| Crystal | Symmetry | System | Theory | Remark | Result |
|---|---|---|---|---|---|
| zirconium titanium nitride (ZrTi2N3) | Immm | - | PBE | - | density of states within about 0.2 eV of the Fermi level 0.424 states/eV per atom |
| V6GeSi | Pm-3 | +2.4% uniaxial strain along [001] | rev-vdW-DF2 | - | density of states within about 0.2 eV of the Fermi level 1.387 states/eV per atom |
| intermetallic CoCu | P-6m2 | +2% [11-20] uniaxial strain | RPBE | - | density of states within about 0.2 eV of the Fermi level 0.941 states/eV per atom; mean Fermi velocity 3.332 10⁵ m/s; spin polarisation near the Fermi level -65.32 %; largest spin moment on one atom 1.684 μB; energy relative to the unstrained cell 2.201 meV/atom; uniaxial stress, positive in tension 2.857 GPa |
| intermetallic HfCo2 | Fd-3m | at a pressure of 9 GPa | PBE | - | density of states within about 0.2 eV of the Fermi level 1.343 states/eV per atom |
| strontium hafnium ruthenium oxide (Sr2HfRuO6) | C2/m | +4.5% (001) biaxial strain, out-of-plane dimension fixed | MS2 | - | density of states within about 0.2 eV of the Fermi level 0.140 states/eV per atom; spin polarisation near the Fermi level -96.14 %; largest spin moment on one atom 1.474 μB |
| CuCo3 | P-6m2 | +2.25% shear strain between [1-100] and [0001] | PBE | - | density of states within about 0.2 eV of the Fermi level 1.018 states/eV per atom; mean Fermi velocity 2.767 10⁵ m/s; spin polarisation near the Fermi level -69.31 %; largest spin moment on one atom 1.731 μB; energy relative to the unstrained cell 1.228 meV/atom |
| gallium telluride (GaTe) | P63/mmc | - | r²SCAN | doubtful | density of states within about 0.2 eV of the Fermi level 0.306 states/eV per atom; mean Fermi velocity 8.124 10⁵ m/s |
| lithium actinium mercury germanide (LiAc4HgGe2) | R-3m | +3% [0001] uniaxial strain | WC | - | density of states within about 0.2 eV of the Fermi level 0.994 states/eV per atom |
| intermetallic HfAg | P4/nmm | - | r²SCAN | - | density of states within about 0.2 eV of the Fermi level 0.519 states/eV per atom; mean Fermi velocity 4.841 10⁵ m/s |
| Pb4C3Ge | Amm2 | - | r²SCAN | - | density of states within about 0.2 eV of the Fermi level 0.167 states/eV per atom |
| MnP-type NiSi | - | at a pressure of 6 GPa | PBE | - | density of states within about 0.2 eV of the Fermi level 0.259 states/eV per atom |
| SiC | P63/mmc | - | PBEsol | - | density of states within about 0.2 eV of the Fermi level 0.125 states/eV per atom; energy relative to the R3m structure 707.7 meV/atom |
| MoNbCo4 | F-43m | - | PBEsol | - | density of states within about 0.2 eV of the Fermi level 1.805 states/eV per atom |
| intermetallic TiCo | P-6m2 | - | rSCAN | - | density of states within about 0.2 eV of the Fermi level 1.288 states/eV per atom; mean Fermi velocity 2.325 10⁵ m/s |
| niobium chromium silicide (NbCrSi) | P-62m | in the unit cell of NbCrGe | PBE | - | density of states within about 0.2 eV of the Fermi level 0.560 states/eV per atom |
| HAsTe3 | R-3 | at a pressure of 0.5 GPa | PBE+D4 | - | density of states within about 0.2 eV of the Fermi level 0.456 states/eV per atom |
| iron nickel germanide (FeNi2Ge) | P4/mmm | +2% (001) biaxial strain, out-of-plane dimension fixed | LDA (VWN) | not the ground state | density of states within about 0.2 eV of the Fermi level 0.888 states/eV per atom; mean Fermi velocity 1.850 10⁵ m/s; spin polarisation near the Fermi level -68.48 %; largest spin moment on one atom 2.074 μB |
| PtNbSe2Te2 | P3m1 | - | r2SCAN+rVV10 | - | density of states within about 0.2 eV of the Fermi level 0.548 states/eV per atom |
| strontium zirconium telluride (SrZrTe6) | - | sheet, in-plane strain: +1.5%, biaxial | PBEsol | - | density of states within about 0.2 eV of the Fermi level 0.418 states/eV per atom; energy relative to the unstrained cell 6.322 meV/atom; mean in-plane stress, positive in tension 2.732 N/m |
| BC8 Sn | - | - | AM05 | - | density of states within about 0.2 eV of the Fermi level 0.295 states/eV per atom |
| 1T-TiSe2 | - | - | PBE | - | density of states within about 0.2 eV of the Fermi level 0.312 states/eV per atom; mean Fermi velocity 4.168 10⁵ m/s |
| intermetallic TaAl2 | Fm-3m | in the unit cell of MoAl2 | AM05 | - | density of states within about 0.2 eV of the Fermi level 0.959 states/eV per atom; mean Fermi velocity 4.219 10⁵ m/s |
| gadolinium scandium telluride (GdScTe2) | R-3m | +1.6% [1-100] uniaxial strain | PBE | doubtful | density of states within about 0.2 eV of the Fermi level 1.008 states/eV per atom; spin polarisation near the Fermi level -44.46 % |
| WMoC | P3m1 | - | revTPSS | - | density of states within about 0.2 eV of the Fermi level 0.461 states/eV per atom; mean Fermi velocity 6.630 10⁵ m/s |